DFT results

Crystal & Case & Method & Remark & Result \\
\hline
clean (111) surface of Rh & reaction SiMe3(NMe2) → SiMe3* + NMe2* (dissociative adsorption), surface cell area 0.99 nm² & r2SCAN+rVV10 & not checked against measurements; r2SCAN+rVV10's magnetism here may be an artefact & reaction energy (from the separated reactants to the product, at the best site found) -1.93 eV \\
the reaction Al(CH3)2I* → Al(CH3)2* + I* on Al/Cu-terminated η2-CuAl(001) (axes b < c < a) & - & rev-vdW-DF2 & this method puts whole depositions too far uphill & reaction energy (each species adsorbed separately) 0.04 eV \\
dissociation of adsorbed Si2H6 into adsorbed SiH3SiH2 and H on Ni/Si-terminated NiSi(010) (b < a < c setting) & - & rev-vdW-DF2 & not checked against measurements; an adsorbate has partly split & reaction energy (each species adsorbed separately) -0.61 eV \\
the reaction SiF3N(CH3)2* → N(CH3)2* + SiF3* on Co/Si-terminated CoSi2(110) & - & RPBE//rev-vdW-DF2 & not checked against measurements & reaction energy (each species adsorbed separately) -0.58 eV \\
CH3C(C)CH* → CH2C(C)CH* + H*, Al/Cu-terminated θ-CuAl2(101) & - & RPBE//rev-vdW-DF2 & not checked against measurements & reaction energy (each species adsorbed separately) 0.65 eV \\
CH3CHCH2* → CH3CCH2* + H* on Hf/N-terminated HfN(100) & - & rev-vdW-DF2 & not checked against measurements & reaction energy (each species adsorbed separately) 0.18 eV \\
reaction Al(N(CH3)2)2(iPr-amd)* → Al(N(CH3)2)(iPr-amd)* + N(CH3)2* on Al-terminated Ni2Al3(10-11) & iPr-amd: N,N'-diisopropylacetamidinate & r2SCAN+rVV10//rev-vdW-DF2 & this method puts whole depositions too far uphill & reaction energy (each species adsorbed separately) -0.66 eV \\
(2×1) Si(100) with Cl on every dimer atom, one each & etch step (*Si)2(*SiCl)SiCl + Cl(g) → Si-Cl-Si, with the radical bridging the two atoms whose bond has parted (Cl• breaking the Si-Si dimer bond; doped with P; P in place of a subsurface Si, two bonds from the site), surface unit cell of 1.18 nm² & rev-vdW-DF2//r2SCAN+rVV10 & not checked against measurements; a structure isn't fully relaxed; without the halogen atom's spin-orbit coupling & reaction energy (from the separated reactants to the product) -1.33 eV \\